Computed values

HfAs [R3m] / DFT (PBEsol) / average volume per atom 19 Å³ per atom
Ga1 Pt1 Rh2 [P4/mmm] / DFT (r2SCAN) / resistivity–mean free path product in the basal plane 8.606 10⁻¹⁶ Ω m² / c-axis resistivity scaling figure of merit (ρ_0λ) 7.142 10⁻¹⁶ Ω m²
WVTe4 [Amm2] / PBEsol+DMFT / largest persistent d-electron local moment in the paramagnet 0.784 Bohr magnetons / max. instantaneous d moment 2.011 Bohr magnetons / quasiparticle mass enhancement factor m*/m_b 1.752
Nb1 Ta5 [Cmmm] / DFT (r2SCAN) / a 3.301 Å / lattice parameter b 14.04 Å / lattice constant c 4.674 Å / density 15.30 g/cc / mean nearest-neighbor separation 2.856 Å / mean bond length at the Ta site for 8-fold coordination 2.863 Å